First-principles data

HSE06 (relaxed in HSE06) run on interstitial H in amorphous InGaZnO4 of low density (5.53 g/cm³), 168-atom sample no. 8, Fermi level at the conduction band minimum, against ½H2 (remark: a learned potential made the glass; not checked against measurements) finished: formation energy at the most stable site (charge +1) = -1.00 eV, formation energy at the most stable site (charge -1, counting only the hydride at -1) = 0.38 eV